Calculated properties

| compound | case | theory | remark | Bader atomic charge of the Ta atom taking part in the reaction, at the transition state [e] | Bader atomic charge of the Hf atom taking part in the reaction, at the transition state [e] |
|---|---|---|---|---|---|
| distorted cubic TaN(100), bare | reaction Hf(NMe2)4 → Hf(NMe2)3* + NMe2* (Hf(NMe2)4 = tetrakis(dimethylamido)hafnium), 1.54 nm² supercell | r2SCAN+rVV10 | a structure isn't fully relaxed; the ideal slab's distortion is peculiar to this cell | 1.72 | 2.21 |